Computed values

We ran derived from HSE06, and from the study of doping limits (r2SCAN+rVV10, against HSE06's band edges) on SrPrInS4 (space group #62) and found that its width of the Fermi-level window between the doping limits is 0.69 eV.
We ran derived from HSE06, and from the study of doping limits (r2SCAN, against HSE06's band edges) on Zn2PtO4 (space group #11) and found that its width of the Fermi-level window between the doping limits is 0.97 eV.
We ran derived from HSE06, and from the study of doping limits (r2SCAN, against HSE06's band edges) on Li15Mg3N7 (space group #156) and found that its width of the Fermi-level window between the doping limits is 0.21 eV.
We ran derived from HSE06, and from the study of doping limits (r2SCAN, against HSE06's band edges) on Mg2PtO4 (space group #8) and found that its width of the Fermi-level window between the doping limits is 0.78 eV.
When GaAl3Te5 (space group #155) is calculated with derived from HSE06, and from the study of doping limits (r2SCAN+rVV10, against HSE06's band edges), the width of the Fermi-level window between the doping limits is 0.04 eV.
We ran derived from HSE06, and from the study of doping limits (r2SCAN, against HSE06's band edges) on Mg3Zn5Pt4O16 (space group #8) and found that its width of the Fermi-level window between the doping limits is 0.76 eV.
We ran derived from HSE06, and from the study of doping limits (r2SCAN+rVV10, against HSE06's band edges) on Li2MgAl4Te8 (space group #81) and found that its width of the Fermi-level window between the doping limits is 0.31 eV.
When wurtz-kesterite Ag2ZnSiS4 is calculated with derived from HSE06, and from the study of doping limits (r2SCAN, against HSE06's band edges), the width of the Fermi-level window between the doping limits is 1.49 eV.
We ran derived from HSE06, and from the study of doping limits (r2SCAN+rVV10, against HSE06's band edges) on ZnGaAlTeSe3 (space group P1) and found that its width of the Fermi-level window between the doping limits is 0.97 eV.
When HgAlPSe (space group #29) is calculated with derived from HSE06, and from the study of doping limits (r2SCAN+rVV10, against HSE06's band edges), the width of the Fermi-level window between the doping limits is 0.54 eV.
We ran derived from HSE06, and from the study of doping limits (r2SCAN+rVV10, against HSE06's band edges) on CsGaSb4Si2Se12 (space group #122) and found that its width of the Fermi-level window between the doping limits is 0.42 eV.
We ran derived from HSE06, and from the study of doping limits (r2SCAN, against HSE06's band edges) on Mg3ZnInGa7Te16 (space group #81) and found that its width of the Fermi-level window between the doping limits is 0.61 eV.
We ran derived from HSE06, and from the study of doping limits (r2SCAN+rVV10, against HSE06's band edges) on Er2TeSe2 (space group Immm) and found that its width of the Fermi-level window between the doping limits is 2.20 eV.
When LiAlSiTe4 (space group I-4) is calculated with derived from HSE06, and from the study of doping limits (r2SCAN+rVV10, against HSE06's band edges), the width of the Fermi-level window between the doping limits is 0.75 eV.
We ran derived from HSE06, and from the study of doping limits (r2SCAN, against HSE06's band edges) on LiAgZnSiO4 (space group I-4) and found that its width of the Fermi-level window between the doping limits is 1.00 eV.
When MgGa2Te4 (space group #166) is calculated with derived from HSE06, and from the study of doping limits (r2SCAN+rVV10, against HSE06's band edges), the width of the Fermi-level window between the doping limits is 0.63 eV.